DFT results

Compound; Symmetry; Method; Energy of formation [eV/atom]
HfTiW2C4; P-3m1; r2SCAN; -0.59
O6 Ta1 V2; P4₂/mnm, no. 136; r2SCAN; -2.83
Nd1 Rb1 S2; R3̄m, no. 166; r2SCAN; -2.12
Ge2 N3 Ta4; P6̄m2, no. 187; r2SCAN; -0.77